Simulation summary

Formula, System, Method, Remark, Result
oxidation of the Si-Ge bond in the SiGe cluster model Si(OH)3-Ge(GeH3)3 by aqueous peracetic acid, "reactants plus 3 explicit H2O, etchant conc. 1 M, multistep oxidative route", r²SCAN-D4/SMD//B3LYP-D4, this method missed its lab check; the change with temperature is unreliable; ωB97M-V's barriers for Ge and SiGe are far above those from measured etch rates, base-10 logarithm of the per-bond Eyring rate in s⁻¹ at 80 °C and an etchant concentration of 1 mol L⁻¹ 2.7
the aqueous cleavage of the Si-N bond of SiF3-N(SiH3)2 (a cluster model of silicon nitride) by H3PO4, "6 further explicit waters, etchant at 1 mol/L, associative path", PBE0-D3(BJ)/SMD//B3LYP-D4, this method missed its lab check; the change with temperature is unreliable; ωB97M-V's Si-N barriers are far below those from measured etch rates, base-10 logarithm of the per-bond Eyring rate in s⁻¹ at 80 °C and an etchant concentration of 1 mol L⁻¹ 5.6; base-10 logarithm of the per-bond Eyring rate in s⁻¹ at 160 °C and an etchant concentration of 1 mol L⁻¹ 5.1
aqueous-phase scission of the tin–oxygen bond in Sn(OH)F2-OSn(OH)3 (a molecular model for SnO2) by the HF2⁻ ion, "3 extra explicit H2O, [etchant] = 1 M, incoming ligand coordinates to the metal first", ωB97M-V/C-PCM//B3LYP-D4, "this method missed its lab check; the change with temperature is unreliable; the metal has fewer neighbors than in many solids, so may react far more easily than its film; the metal may hold too few waters; ωB97M-V's barriers on metals are below measured ones; forms with a further bridge, which can be much lower, were left out", base-10 logarithm of the per-bond Eyring rate in s⁻¹ at 80 °C and an etchant concentration of 1 mol L⁻¹ 1.2
aqueous cleavage of the Si-H bond of Si(OH)3-H by HF with H3O⁺, "extra explicit H2O: 3, etchant: 1 mol/L, preassociated, mechanism: associative", r²SCAN-D4/SMD//B3LYP-D4, this method missed its lab check; the change with temperature is unreliable, log10 of the Eyring rate constant per bond (s⁻¹) at 80 °C and 1 M preassociated etchant 2.4
Si-Si bond cleavage in SiH(SiH3)2-SiH3 (a cluster model of silicon) by OH⁻ in aqueous solution, "6 extra explicit H2O, [etchant] = 1 M, associative pathway", LC-ωPBE-D3(BJ)/SMD//B3LYP-D4, this method missed its lab check; the change with temperature is unreliable, base-10 logarithm of the per-bond Eyring rate in s⁻¹ at 80 °C and an etchant concentration of 1 mol L⁻¹ 0.0
"the aqueous cleavage of the Ge-Si bond of GeH-Si at a corner of a ten-atom cage cut from silicon and capped with H, as on a (111) face, with Si elsewhere (a cluster model of SiGe) by OH⁻", "3 further explicit waters, etchant at 1 mol/L, direct path with no adduct", ωB97M-V/C-PCM//B3LYP-D4, this method missed its lab check; the change with temperature is unreliable; ωB97M-V's barriers for Ge and SiGe are far above those from measured etch rates, base-10 logarithm of the per-bond Eyring rate in s⁻¹ at 80 °C and an etchant concentration of 1 mol L⁻¹ -7.6
hydrolytic cleavage of the germanium–silicon bond of the SiGe model compound GeH2(OH)-SiH3 facilitated by aqueous H3PO4, "direct reaction in 1 M etchant without forming an adduct, 3 extra explicit solvent waters", PBE0-D3(BJ)/SMD//B3LYP-D4, this method missed its lab check; the change with temperature is unreliable; ωB97M-V's barriers for Ge and SiGe are far above those from measured etch rates, base-10 logarithm of the per-bond Eyring rate in s⁻¹ at 80 °C and an etchant concentration of 1 mol L⁻¹ -12.7; base-10 logarithm of the per-bond Eyring rate in s⁻¹ at 160 °C and an etchant concentration of 1 mol L⁻¹ -9.7
Ge-H oxidation of GeH3-H by H2SO5(aq), "3 extra waters included explicitly, relative to the preassociated etchant at 1 M, single-step oxidation path", ωB97M-V/C-PCM//B3LYP-D4, "this method missed its lab check; the change with temperature is unreliable; B3LYP-D4 and ωB97M-V disagree, so the saddle may be misplaced; probably too high, as this functional overestimates saddles with a long O-O bond; ωB97M-V's barriers for Ge and SiGe are far above those from measured etch rates", log10 of the Eyring rate constant per bond (s⁻¹) at 80 °C and 1 M preassociated etchant -11.1; log10 of the Eyring rate constant per bond (s⁻¹) at 130 °C and 1 M preassociated etchant -8.9
the aqueous cleavage of the Si-O bond of SiF3-OSiF3 (a cluster model of SiO2) by OH⁻, "3 further explicit waters, etchant at 1 mol/L, associative path", ωB97M-V/C-PCM//B3LYP-D4, this method missed its lab check; the change with temperature is unreliable, base-10 logarithm of the per-bond Eyring rate in s⁻¹ at 80 °C and an etchant concentration of 1 mol L⁻¹ 5.5
H3PO4 attack on a HfF3-OHf(OH)3 cluster representing HfO2 with Hf–O bond rupture in aqueous medium, "3 extra explicit H2O, [etchant] = 1 M, incoming ligand coordinates to the metal first", ωB97M-V/C-PCM//B3LYP-D4, "this method missed its lab check; the change with temperature is unreliable; the metal has fewer neighbors than in many solids, so may react far more easily than its film; the metal may hold too few waters; ωB97M-V's barriers on metals are below measured ones; forms with a further bridge, which can be much lower, were left out", base-10 logarithm of the per-bond Eyring rate in s⁻¹ at 80 °C and an etchant concentration of 1 mol L⁻¹ 3.5; base-10 logarithm of the per-bond Eyring rate in s⁻¹ at 160 °C and an etchant concentration of 1 mol L⁻¹ 5.1
"aqueous cleavage of the Si-C bond of SiH-CH2 at a corner of the cage Si4(CH2)6, whose other corners bear H (a cluster model of SiC) by HF", "direct reaction in 1 M etchant without forming an adduct, 3 extra explicit solvent waters", ωB97M-V/C-PCM//B3LYP-D4, this method missed its lab check; the change with temperature is unreliable, base-10 logarithm of the per-bond Eyring rate in s⁻¹ at 80 °C and an etchant concentration of 1 mol L⁻¹ -18.4
aqueous H2PO4⁻ attack on the Sn-O bond joining Sn(CH3)(OH)2 and OSn(OH)2CH3 in a tin-oxo resist cluster model, "3 extra explicit H2O, [etchant] = 1 M, incoming ligand coordinates to the metal first", r²SCAN-D4/SMD//B3LYP-D4, "this method missed its lab check; the change with temperature is unreliable; rough, as its top isn't a saddle; the metal has fewer neighbors than in many solids, so may react far more easily than its film; the metal may hold too few waters; ωB97M-V's barriers on metals are below measured ones; forms with a further bridge, which can be much lower, were left out", base-10 logarithm of the per-bond Eyring rate in s⁻¹ at 80 °C and an etchant concentration of 1 mol L⁻¹ 9.1; base-10 logarithm of the per-bond Eyring rate in s⁻¹ at 160 °C and an etchant concentration of 1 mol L⁻¹ 10.0